Computed values

At the r2SCAN with HSE06 band edges level, the Si interstitial in ordered ZnSe0.25S0.75 in P-43m (ordered alloy, chemical potentials referenced to the elemental phases) (remark: a lower state may be missing; not checked against measurements) shows a formation energy with the Fermi level at midgap of 4.27 eV and a ground-state defect charge for E_F − E_V = E_g/2 of 0.00 e.